Simulation summary

[r²SCAN+rVV10] Ti2Sn (space group P6_3/mmc), Zn substituting for Sn, 1 out of 12 (remark: doubtful): energy of substitution = 0.77 eV